{"formula": "isolated slab with 6 metal-atom layers built from bulk ferroelectric Pca21 ZrO2 in the (100) orientation", "case": "polar axis c, 1×2 cell, bare, doped with 1 La for Zr and 1 interstitial H per 51 Å² cell, dopants in the second cation layer", "xc": "r²SCAN on r²SCAN+rVV10 geometries", "remark": "not checked against measurements; includes a move of the H to the surface", "solution energy relative to hexagonal La2O3, H2O and monoclinic ZrO2 [eV per La]": -0.421, "doping-induced shift of the dopant-side vacuum level relative to the far-side vacuum level [eV]": -1.59}
{"formula": "freestanding HfO2 membrane with (101) faces and 6 cation layers, derived from the tetragonal P42/nmc polymorph", "case": "indexed on a 3.6 × 3.6 × 5.2 Å cell, bare, doped with 2 La for Hf and 1 O vacancy per 45 Å² cell, dopants in the second cation layer", "xc": "r²SCAN+rVV10", "remark": "not checked against measurements; the doped film is only metastable", "La dopant formation energy with hexagonal La2O3 as source and monoclinic HfO2 as sink [eV per La]": -0.298, "doping-induced shift of the dopant-side vacuum level relative to the far-side vacuum level [eV]": -1.38}